formula & case & functional & remark & Si 2p core-level binding-energy shift ΔE$_{B}$ from the average peak position inside the pristine silicon [eV] & Si 2p initial-state shift with respect to the average binding energy in the interior of the silicon without the defect [eV] & final-state contribution to the Si 2p core-level shift relative to the mean line inside defect-free Si [eV] \\
\hline
SiO$_{2}$ film on the Si(110) substrate & Si atom (bonded to 3 O at 1.60 to 1.64 Å and 1 Si at 2.42 Å; 1.2 Å from the defect's centre; 1.8 Å into the amorphous SiO2 from the interface) at an O vacancy (charge 0; 0.6 Å into the amorphous SiO2 from the interface) in a stack & PBEsol ΔSCF on HSE06 geometries & atoms' shifts narrowly missed their lab check; one small model of the interface; the frozen core made Si's shifts 12% too large in test molecules; includes this model's interface dipole & 2.38 & 1.14 & 1.24 \\